BLYP gives Al1 N1 Ru1 (P4/nmm, no. 129) a calculated energy gap of 0.00 eV.